DFT results

Ba3Ru2O7 (I4/mmm) was studied in r²SCAN, where its formation enthalpy equals -2.2 eV per atom.
RhCoPt2 (R-3m) was studied in r²SCAN (remark: doubtful), where its formation enthalpy equals 0.0 eV per atom.
Within GGA-PBEsol, Zr7TaC4N4 (Pm) is found to have a formation enthalpy of -1.3 eV per atom.
Within TM, monoclinic In4S3Se3 (C2, monoclinic) (remark: doubtful: it includes the strain energy of another functional's geometry) is found to have a formation enthalpy of -0.6 eV per atom.
Within r²SCAN, monoclinic Ag2AuBa4 (C2/m, monoclinic) is found to have a formation enthalpy of -0.4 eV per atom.
Y2Pt6Si (R-3m) was studied in PET-MAD-S 1.6 (machine-learned potential), where its formation enthalpy equals -1.1 eV per atom.
Within BEEF-vdW, CaMg3Zn (P21/m) (remark: doubtful: it includes the strain energy of another functional's geometry) is found to have a formation enthalpy of -0.1 eV per atom.
Within GGA-PBEsol, monoclinic HfNbNiSi2 (C2/m, monoclinic) is found to have a formation enthalpy of -0.9 eV per atom.
tetragonal MoNb8 (I4/mmm, tetragonal) was studied in HSE (remark: doubtful: it includes the strain energy of another functional's geometry), where its formation enthalpy equals 0.0 eV per atom.
Within HSE, trigonal Ni7Ti5 (P-3m1, trigonal) (remark: doubtful: it includes the strain energy of another functional's geometry) is found to have a formation enthalpy of -0.2 eV per atom.
tetragonal AgGe2Hf (P4/nmm, tetragonal) was studied in GGA-PBEsol, where its formation enthalpy equals -0.4 eV per atom.
cubic Np4OS3 (Pm-3m, cubic) was studied in SevenNet-l3i5 (machine-learned potential), where its formation enthalpy equals -1.4 eV per atom.